formula & space group & theory & remark & result & measured \\
\hline
tetragonal AuHf2Rh2 & P4/mbm & MACE-MPA-0 (machine-learned potential) & - & C44 56.00 GPa; Poisson's ratio νH in the Hill approximation 0.393; speed of sound (longitudinal, polycrystalline) 3.693 km s⁻¹; shear sound speed (polycrystalline) 1.551 km s⁻¹; Debye temperature ΘD from the average sound velocity 199.8 K & - \\
trigonal GeInTe3 & P-31m & rev-vdW-DF2 & - & C44 8.55 GPa; highest zone-center phonon frequency of the computed cell 270.1 cm⁻¹; Poisson's ratio νH in the Hill approximation 0.269 & - \\
trigonal Ag2In2MgSr & P-3m1 & PET-OMat-S (machine-learned potential) & - & C44 13.06 GPa; Poisson's ratio νH in the Hill approximation 0.324; speed of sound (longitudinal, polycrystalline) 3.231 km s⁻¹; shear sound speed (polycrystalline) 1.649 km s⁻¹; Debye temperature ΘD from the average sound velocity 186.9 K & - \\
hexagonal LaRu & P63/mmc & PET-MAD-S 1.6 (machine-learned potential) & - & C44 3.76 GPa; Poisson's ratio νH in the Hill approximation 0.417; speed of sound (longitudinal, polycrystalline) 3.503 km s⁻¹; shear sound speed (polycrystalline) 1.322 km s⁻¹; Debye temperature ΘD from the average sound velocity 152.2 K & - \\
trigonal Ba2O6RuSb2Sr & P-3m1 & MACE-MPA-0 (machine-learned potential) & - & C44 11.11 GPa; highest zone-center phonon frequency of the computed cell 420.7 cm⁻¹; Poisson's ratio νH in the Hill approximation 0.389; speed of sound (longitudinal, polycrystalline) 3.699 km s⁻¹; shear sound speed (polycrystalline) 1.575 km s⁻¹; Debye temperature ΘD from the average sound velocity 204.4 K & - \\
hexagonal B6Sc2Ti & P6/mmm & MACE-MPA-0 (machine-learned potential) & - & C44 171.5 GPa; Poisson's ratio νH in the Hill approximation 0.143; speed of sound (longitudinal, polycrystalline) 10.80 km s⁻¹; shear sound speed (polycrystalline) 6.971 km s⁻¹; Debye temperature ΘD from the average sound velocity 1073 K & - \\
tetragonal Co2GeMn & P4/mmm & PET-OMat-S (machine-learned potential) & - & C44 115.8 GPa; Poisson's ratio νH in the Hill approximation 0.288 & - \\
rhombohedral Pb2SeSn2Te3 & R-3m & DFT (PBEsol) & - & C44 48.08 GPa; Poisson's ratio νH in the Hill approximation 0.244; speed of sound (longitudinal, polycrystalline) 3.402 km s⁻¹; shear sound speed (polycrystalline) 1.979 km s⁻¹; Debye temperature ΘD from the average sound velocity 208.2 K & - \\
AgIn3Sb2Te2 & P-4m2 & SevenNet-l3i5 (machine-learned potential) & - & C44 13.30 GPa; Poisson's ratio νH in the Hill approximation 0.360 & - \\
BeZnGe2As4 & I-4 & PET-MAD-S 1.6 (machine-learned potential) & - & C44 57.11 GPa; Poisson's ratio νH in the Hill approximation 0.229; speed of sound (longitudinal, polycrystalline) 5.011 km s⁻¹; shear sound speed (polycrystalline) 2.971 km s⁻¹; Debye temperature ΘD from the average sound velocity 353.8 K & - \\
SrAg2GaSi & I4mm & PET-OMat-S (machine-learned potential) & - & C44 30.21 GPa; Poisson's ratio νH in the Hill approximation 0.301; speed of sound (longitudinal, polycrystalline) 3.904 km s⁻¹; shear sound speed (polycrystalline) 2.083 km s⁻¹; Debye temperature ΘD from the average sound velocity 249.3 K & - \\
rhombohedral Sc2Te3 & R-3c & SevenNet-l3i5+D3(BJ) (machine-learned potential) & - & C44 17.26 GPa; Poisson's ratio νH in the Hill approximation 0.359; speed of sound (longitudinal, polycrystalline) 3.593 km s⁻¹; shear sound speed (polycrystalline) 1.687 km s⁻¹; Debye temperature ΘD from the average sound velocity 183.5 K & - \\
tetragonal AlS4SrV & P4/nbm & HISS & - & C44 13.68 GPa; largest atomic spin magnetic moment 1.837 μ_B; Poisson's ratio νH in the Hill approximation 0.283; speed of sound (longitudinal, polycrystalline) 4.697 km s⁻¹; shear sound speed (polycrystalline) 2.583 km s⁻¹; Debye temperature ΘD from the average sound velocity 296.9 K & - \\
rhombohedral CoPt4 & R-3m & PET-OMat-S (machine-learned potential) & - & C44 45.58 GPa; Poisson's ratio νH in the Hill approximation 0.360; speed of sound (longitudinal, polycrystalline) 4.048 km s⁻¹; shear sound speed (polycrystalline) 1.891 km s⁻¹; Debye temperature ΘD from the average sound velocity 258.0 K & - \\
hexagonal Pd5Pt & P-6m2 & EAM (force field) & - & C44 38.15 GPa; Poisson's ratio νH in the Hill approximation 0.380; speed of sound (longitudinal, polycrystalline) 4.551 km s⁻¹; shear sound speed (polycrystalline) 2.005 km s⁻¹; Debye temperature ΘD from the average sound velocity 274.4 K & - \\
tetragonal MoPt4 & I4/mmm & MACE-MPA-0 (machine-learned potential) & - & C44 80.58 GPa; Poisson's ratio νH in the Hill approximation 0.364 & - \\
trigonal Ag6InSr2 & P-3m1 & PET-OMAD-S (machine-learned potential) & - & C44 20.93 GPa; Poisson's ratio νH in the Hill approximation 0.386; speed of sound (longitudinal, polycrystalline) 3.170 km s⁻¹; shear sound speed (polycrystalline) 1.367 km s⁻¹; Debye temperature ΘD from the average sound velocity 163.4 K & - \\
tetragonal Ga6Ir4Y & I-42m & PET-OMAD-S (machine-learned potential) & - & C44 66.34 GPa; Poisson's ratio νH in the Hill approximation 0.317; speed of sound (longitudinal, polycrystalline) 4.639 km s⁻¹; shear sound speed (polycrystalline) 2.403 km s⁻¹; Debye temperature ΘD from the average sound velocity 307.3 K & - \\
AgGaS2 & P3m1 & HSE06 hybrid DFT & - & C44 17.93 GPa; Poisson's ratio νH in the Hill approximation 0.389; speed of sound (longitudinal, polycrystalline) 4.418 km s⁻¹; shear sound speed (polycrystalline) 1.885 km s⁻¹; Debye temperature ΘD from the average sound velocity 238.0 K & AgGaS2 (I-42d): Poisson's ratio 0.37, Debye temperature 255 K (T → 0 K) \\
trigonal CaCu2P2Sr & P-3m1 & PET-MAD-S 1.6 (machine-learned potential) & - & C44 43.60 GPa; Poisson's ratio νH in the Hill approximation 0.214; speed of sound (longitudinal, polycrystalline) 5.493 km s⁻¹; shear sound speed (polycrystalline) 3.311 km s⁻¹; Debye temperature ΘD from the average sound velocity 405.2 K & - \\
tetragonal As3La2Pd4Te & P-4m2 & PET-OMAD-S (machine-learned potential) & doubtful: it relaxed to a cell whose proportions differ from the given one's by over 8% & C44 27.34 GPa; Poisson's ratio νH in the Hill approximation 0.402 & - \\
tetragonal Mo2TaTi3 & P4/mmm & EAM (force field) & - & C44 92.61 GPa; Poisson's ratio νH in the Hill approximation 0.322; speed of sound (longitudinal, polycrystalline) 5.425 km s⁻¹; shear sound speed (polycrystalline) 2.779 km s⁻¹; Debye temperature ΘD from the average sound velocity 361.1 K & - \\
trigonal Cd6SSe5 & P31m & SevenNet-0 (machine-learned potential) & - & C44 11.71 GPa; Poisson's ratio νH in the Hill approximation 0.368; speed of sound (longitudinal, polycrystalline) 3.481 km s⁻¹; shear sound speed (polycrystalline) 1.589 km s⁻¹; Debye temperature ΘD from the average sound velocity 172.9 K & - \\
tetragonal Cu2FeNi & P4mm & EAM (force field) & - & C44 83.63 GPa; Poisson's ratio νH in the Hill approximation 0.334; speed of sound (longitudinal, polycrystalline) 4.895 km s⁻¹; shear sound speed (polycrystalline) 2.447 km s⁻¹; Debye temperature ΘD from the average sound velocity 360.6 K & - \\
tetragonal RuTa3W2 & P4/mmm & PET-OMAD-S (machine-learned potential) & - & C44 80.97 GPa; Poisson's ratio νH in the Hill approximation 0.344; speed of sound (longitudinal, polycrystalline) 4.529 km s⁻¹; shear sound speed (polycrystalline) 2.211 km s⁻¹; Debye temperature ΘD from the average sound velocity 292.3 K & - \\
Fe2Pd3Au & P4/mmm & EAM (force field) & - & C44 74.41 GPa; Poisson's ratio νH in the Hill approximation 0.381; speed of sound (longitudinal, polycrystalline) 4.321 km s⁻¹; shear sound speed (polycrystalline) 1.898 km s⁻¹; Debye temperature ΘD from the average sound velocity 263.9 K & - \\
tetragonal Ge2Nb2Ta & P4/mbm & PET-OMAD-S (machine-learned potential) & - & C44 104.2 GPa; Poisson's ratio νH in the Hill approximation 0.294; speed of sound (longitudinal, polycrystalline) 5.277 km s⁻¹; shear sound speed (polycrystalline) 2.851 km s⁻¹; Debye temperature ΘD from the average sound velocity 373.8 K & - \\
tetragonal Ge3NiPt4Sr2 & P-4m2 & MACE-MPA-0 (machine-learned potential) & - & C44 23.88 GPa; Poisson's ratio νH in the Hill approximation 0.419 & - \\
tetragonal ScSiTi & P4/nmm & PET-OMat-S (machine-learned potential) & - & C44 51.74 GPa; Poisson's ratio νH in the Hill approximation 0.280 & - \\
CaYPS & R3m & MACE-MPA-0 (machine-learned potential) & - & C44 52.00 GPa; Poisson's ratio νH in the Hill approximation 0.222; speed of sound (longitudinal, polycrystalline) 6.111 km s⁻¹; shear sound speed (polycrystalline) 3.652 km s⁻¹; Debye temperature ΘD from the average sound velocity 420.1 K & - \\
rhombohedral AuBa2Ca & R3m & PET-MAD-S 1.6 (machine-learned potential) & - & C44 4.94 GPa; Poisson's ratio νH in the Hill approximation 0.332; speed of sound (longitudinal, polycrystalline) 2.093 km s⁻¹; shear sound speed (polycrystalline) 1.050 km s⁻¹; Debye temperature ΘD from the average sound velocity 96.92 K & - \\
Ba3Zr2PbO9 & P-3m1 & MACE-MPA-0 (machine-learned potential) & - & C44 76.04 GPa; Poisson's ratio νH in the Hill approximation 0.270; speed of sound (longitudinal, polycrystalline) 5.859 km s⁻¹; shear sound speed (polycrystalline) 3.287 km s⁻¹; Debye temperature ΘD from the average sound velocity 434.6 K & - \\